Computed values

According to PBE+D3, a 2D form of BiSbSeTe$_{2}$ [P2$_{1}$/m] (2 layers thick) has a calculated electronic band gap of 0.5 eV.